Computed values

formula & system & theory & remark & result \\
\hline
polar orthorhombic ZrO2 (space group Pca2₁) & (001) film at 0% biaxial strain, uniform polarization reversal with oxygen crossing the cation planes, through Pbcm & DFT (r2SCAN) & not checked against measurements & transition-state energy for polarization switching, relative to the initial polar state 145.5 meV per formula unit; ferroelectric polarization Ps along c, half of the total reversal 2P_s 67.8 μC/cm2 \\
HfO2 (polar orthorhombic Pca2₁) doped with Mg on 3.12% of the cation sublattice and charge-balanced by vacancies on 1.56% of O sites & (001) film at -2% biaxial strain, one quasi-random Hf31MgO63 cell, uniform polarization reversal through the tetragonal structure & DFT (PBEsol) & not checked against measurements & transition-state energy for polarization switching, relative to the initial polar state 64.6 meV per formula unit; energy difference between the reversed and initial states at fixed dopant positions 10.8 meV per formula unit; ferroelectric polarization Ps along c, half of the total reversal 2P_s 56.1 μC/cm2 \\
ZrO2 (polar orthorhombic Pca2₁) doped with Ba on 3.12% of the cation sublattice and charge-balanced by vacancies on 1.56% of O sites & (001) film at 0% biaxial strain, one quasi-random Zr31BaO63 cell, uniform polarization reversal with the polar and spacer layers swapping roles & DFT (PBEsol) & not checked against measurements & transition-state energy for polarization switching, relative to the initial polar state 51.7 meV per formula unit; energy difference between the reversed and initial states at fixed dopant positions 26.9 meV per formula unit; ferroelectric polarization Ps along c, half of the total reversal 2P_s 49.2 μC/cm2 \\
HfO2 (polar orthorhombic Pca2₁) doped with Er on 12.5% of the cation sublattice and charge-balanced by vacancies on 3.12% of O sites & stress-free, one quasi-random Hf28Er4O62 cell, uniform polarization reversal with the polar and spacer layers swapping roles & r2SCAN+rVV10 & not checked against measurements & transition-state energy for polarization switching, relative to the initial polar state 50.3 meV per formula unit; energy difference between the reversed and initial states at fixed dopant positions 39.9 meV per formula unit; ferroelectric polarization Ps along c, half of the total reversal 2P_s 43.8 μC/cm2 \\
polar o-Hf0.5Zr0.5O2 co-doped on the cation sublattice with La (6.25%) and Ta (6.25%) & stress-free, one quasi-random Hf14Zr14La2Ta2O64 cell, uniform polarization reversal with the polar and spacer layers swapping roles & DFT (PBEsol) & not checked against measurements; another path to the same state is lower & transition-state energy for polarization switching, relative to the initial polar state 71.9 meV per formula unit \\
polar orthorhombic (Pca21) ZrO2 with Ga on 6.25% of the cation sites, Sc on 6.25% of the cation sites and compensating vacancies on 3.12% of the O sites & stress-free, one quasi-random Zr28Ga2Sc2O62 cell, lowest unconstrained path found for polarization reversal in 32 formula units & DFT (PBEsol) & not checked against measurements; the polar phase is strongly distorted & transition-state energy for polarization switching, relative to the initial polar state 41.6 meV per formula unit \\
Mg-doped wurtzite ZnO with Mg on 66.7% of cation sites & (0001) film at -3% biaxial strain, one quasi-random Mg32Zn16O48 cell, uniform polarization reversal through the layered hexagonal structure & DFT (r2SCAN) & not checked against measurements & transition-state energy for polarization switching, relative to the initial polar state 241.0 meV per formula unit; energy difference between the reversed and initial states at fixed dopant positions -0.2 meV per formula unit \\
polar o-HfO2 co-doped on the cation sublattice with Al (12.5%) and Nb (12.5%) & stress-free, one quasi-random Hf24Al4Nb4O64 cell, lowest unconstrained path found for polarization reversal in 32 formula units & HSE06 on r2SCAN+rVV10 geometries & not checked against measurements; the path passes a structure below both polar states; the saddle is unconfirmed & transition-state energy for polarization switching, relative to the initial polar state 5.5 meV per formula unit \\
w-Ga0.75Sc0.25N with 12.5% O on the anion sublattice and 4.17% compensating vacancies on the cation sublattice & stress-free, one quasi-random Ga34Sc12N42O6 cell, lowest unconstrained path found for polarization reversal in 48 formula units & r2SCAN+rVV10 & not checked against measurements & transition-state energy for polarization switching, relative to the initial polar state 82.5 meV per formula unit \\
HfO2 (polar orthorhombic Pca2₁) doped with Sr on 3.12% of the cation sublattice and charge-balanced by vacancies on 1.56% of O sites & (001) film at +1% biaxial strain, one quasi-random Hf31SrO63 cell, uniform polarization reversal through the tetragonal structure & DFT (LDA) & not checked against measurements; the tetragonal structure is no minimum here, so the path may pass by others & transition-state energy for polarization switching, relative to the initial polar state 72.6 meV per formula unit; energy difference between the reversed and initial states at fixed dopant positions 24.5 meV per formula unit; ferroelectric polarization Ps along c, half of the total reversal 2P_s 49.3 μC/cm2 \\
wurtzite-type ZnO with magnesium on 25% of the cation sites, segregated to every second (0001) plane & stress-free, Zn36Mg12O48 cell, uniform polarization reversal through the layered hexagonal structure & HSE06 on r2SCAN+rVV10 geometries & not checked against measurements & transition-state energy for polarization switching, relative to the initial polar state 85.5 meV per formula unit \\
La,Si-codoped polar orthorhombic (Pca2_1) ZrO2 with La on 6.25% and Si on 3.12% of the cation sites and compensating vacancies on 1.56% of the O sites & stress-free, one quasi-random Zr29La2SiO63 cell, uniform polarization reversal through the tetragonal structure & HSE06 on r2SCAN+rVV10 geometries & not checked against measurements; probably an upper bound & transition-state energy for polarization switching, relative to the initial polar state 34.2 meV per formula unit \\
Hf0.5Zr0.5O2 (polar orthorhombic Pca2₁) doped with Mg on 3.12% of the cation sublattice and charge-balanced by vacancies on 1.56% of O sites & (001) film at -1% biaxial strain, one quasi-random Zr16Hf15MgO63 cell, uniform polarization reversal through the tetragonal structure & r2SCAN+rVV10 & not checked against measurements & transition-state energy for polarization switching, relative to the initial polar state 51.0 meV per formula unit; energy difference between the reversed and initial states at fixed dopant positions 11.5 meV per formula unit; ferroelectric polarization Ps along c, half of the total reversal 2P_s 52.6 μC/cm2 \\
HfO2:Sn (Pca2₁, Sn on 12.5% of cation sites) & stress-free, one quasi-random Hf28Sn4O64 cell, uniform polarization reversal through the tetragonal structure & r2SCAN+rVV10 & not checked against measurements; the tetragonal structure is no minimum here, so the path may pass by others & transition-state energy for polarization switching, relative to the initial polar state 78.3 meV per formula unit; energy difference between the reversed and initial states at fixed dopant positions 0.2 meV per formula unit; ferroelectric polarization Ps along c, half of the total reversal 2P_s 51.0 μC/cm2 \\
Hf0.5Zr0.5O2 (polar orthorhombic Pca2₁) doped with Ga on 6.25% of the cation sublattice and charge-balanced by vacancies on 1.56% of O sites & (001) film at -2% biaxial strain, one quasi-random Hf15Zr15Ga2O63 cell, lowest unconstrained path found for polarization reversal in 32 formula units & DFT (PBEsol) & not checked against measurements; the path passes a structure below both polar states & transition-state energy for polarization switching, relative to the initial polar state 30.1 meV per formula unit \\
wurtzite AlN with In on 8.33% of the cation sites & (0001) film at -2% biaxial strain, one quasi-random Al44In4N48 cell, lowest unconstrained path found for polarization reversal in 48 formula units & DFT (PBEsol) & not checked against measurements & transition-state energy for polarization switching, relative to the initial polar state 99.1 meV per formula unit \\